| Compound | Space group | System | Theory | Remark | Result |
|---|---|---|---|---|---|
| magnesium metastannate (MgSnO3) | R3m | biaxial ε_∥ = -1%, (0001) plane | rev-vdW-DF2 | - | strain energy E_s 3.323 meV atom⁻¹; direction-averaged in-plane stress σ_ip (positive for tension) -3.729 GPa |
| Bi2La3O9Ti | Cmmm | - | LDA | doubtful: it includes the strain energy of another functional's geometry | formation energy -2.5 eV/atom |
| ORuS | Pmn21 | biaxial ε_∥ = +1.6%, (001) plane | HSE06@PBE | - | theoretical smallest valence-to-conduction band gap at the same k-point 2.915 eV |
| FMnN | Pmn21 | ε_[001] = -2%, uniaxial | PBEsol | - | magnetic moment 0.7 μB/atom |